According to rev-vdW-DF2, the reaction Rh(cod)(Cp)* → Rh(cod)* + (Cp)* on Rh(211) precovered with 7.9 O per nm² (1.78 nm² cell, cod: 1,5-cyclooctadiene) (remark: the layer rearranges into a higher form than its reference, and a lower one may exist) has a transition-state Rh–C bond length for the bond being broken of 2.50 angstrom, a modulus of the imaginary harmonic frequency of the transition structure on a rigid slab of 103 1/cm, a total net Bader charge of the adsorbed species in the TS geometry of 0.30 e and a ZPE correction to the forward barrier of -0.04 eV.